Simulation summary

The (010) surface of RuAsSe (space group Pc) was studied in r²SCAN+rVV10, where its ionization potential equals 5.27 eV. beta-B2O3 (space group Cmc21) was studied in r²SCAN, quasi-harmonic to first order, where its mean linear thermal expansion at 300 K by r2SCAN equals 3.7 10⁻⁶/K, its mean linear thermal expansion from 300 to 1000 K by r2SCAN equals 6.4 10⁻⁶/K, its mean Grüneisen parameter at 300 K by r2SCAN equals 0.76 and its thermal pressure coefficient at 300 K by r2SCAN equals 1.88 MPa/K. Experimentally, B2O3 (amorphous) has a linear thermal expansion coefficient of 15.5 10⁻⁶/K (298 K) and a Grüneisen parameter of 0.35 (293 K).